DFT results

Calculations on germanium(II) chloride in P4$_2$/mnm with DFT-HSE06 yield a theoretical band gap of 2.70 eV.
With DFT-HSE06, we obtain for RaThBr$_6$ in R$\bar{3}$ a theoretical band gap of 4.96 eV.
With DFT-HSE06, we obtain for MgP$_2$N$_4$ in Pc a theoretical band gap of 6.25 eV.
Calculations on cadmium silicon phosphide chalcopyrite with evGW0 yield a theoretical band gap of 2.24 eV. In experiments on CdSiP2 (I-42d), the band gap is 2.1 eV (single crystal).
Calculations on CsSbTe3 in P21/c with DFT-HSE06 yield a theoretical band gap of 0.89 eV.
With DFT-r2SCAN, we obtain for KLuCdF$_6$ in P$\bar{6}$ a theoretical band gap of 5.67 eV.
Calculations on GeAs2Te in R3m with DFT-HSE06 yield a theoretical band gap of 0.00 eV.
With DFT-HSE06, we obtain for LiSrAs in P-6m2 a theoretical band gap of 1.21 eV.
Calculations on KC$_2$O$_3$F$_3$ in Cm with PBE0 yield a theoretical band gap of 7.84 eV.
Calculations on MgTlBi in Pnma with DFT-HSE06 yield a theoretical band gap of 0.24 eV.
Calculations on Na$_2$CdCl$_4$ in Pbam with r2SCAN+rVV10 yield a theoretical band gap of 4.36 eV.
With DD-r2SCANH, we obtain for magnesium aluminum oxide spinel a theoretical band gap of 9.32 eV.
With DFT-HSE06, we obtain for Y2Th2GeTe5 in P2/m a theoretical band gap of 0.53 eV.
Calculations on Rb2TlScCl6 in Fm-3m (no spin) with r2SCAN+rVV10 yield a theoretical band gap of 3.52 eV.
With DFT-HSE06, we obtain for BaAg2SnSe4 in I222 a theoretical band gap of 0.96 eV. As measured, it has a band gap of 1.42 eV (orthorhombic).
Calculations on Cs2AuBr4 in Cmmm with DFT-HSE06 yield a theoretical band gap of 0.75 eV.
With DFT-HSE06, we obtain for Mo$_2$RuSb$_7$ in I4/mmm a theoretical band gap of 0.74 eV.
Calculations on NaLi$_2$N in P6$_3$/mmc with DFT-HSE06 yield a theoretical band gap of 1.54 eV.
Calculations on KBiPtHfO$_6$ in R3 with DFT-HSE06 yield a theoretical band gap of 3.45 eV.
With DFT-HSE06, we obtain for CsBiHg2Cl6 in Pc a theoretical band gap of 3.37 eV.
Calculations on Na$_2$ScInBr$_6$ in P$\bar{3}$ with DFT-HSE06 yield a theoretical band gap of 3.52 eV.
With DFT-HSE06, we obtain for Ba(OH)$_2$·H$_2$O in Pm a theoretical band gap of 6.62 eV.
With r2SCAN+U, we obtain for orthorhombic yttrium orthoferrite a theoretical band gap of 2.69 eV. When it is measured, the band gap is 2.6 eV (n-type electrode).
With r2SCANh, we obtain for LiBi2SbO6 in R3 a theoretical band gap of 4.35 eV.
With DFT-r2SCAN, we obtain for La$_3$Co$_2$Sn$_4$Sb$_3$ in Cmmm a theoretical band gap of 0.00 eV.
Calculations on Na2SrAsH in P4/mbm with an optimally tuned hybrid with spin-orbit coupling yield a theoretical band gap of 1.21 eV.
With HSEsol, we obtain for BaSn$_2$Br$_6$ in P$\bar{3}$1m a theoretical band gap of 3.27 eV.
With DFT-HSE06, we obtain for Pd$_3$S$_4$Br$_2$ in C2/m a theoretical band gap of 1.20 eV.
Calculations on trigonal potassium hexahydridosilicate with DFT-HSE06 yield a theoretical band gap of 2.78 eV.
With DFT-r2SCAN, we obtain for Nb$_3$Tl in Pm$\bar{3}$n a theoretical band gap of 0.00 eV. In experiments on Nb3Tl (Pm-3n), the band gap is 0 eV (A15, a metal, no gap).
With DFT-r2SCAN, we obtain for LiTi$_2$C in P6$_3$/mmc a theoretical band gap of 0.00 eV.
With DFT-r2SCAN, we obtain for CaHfF$_6$ in P3 a theoretical band gap of 7.66 eV.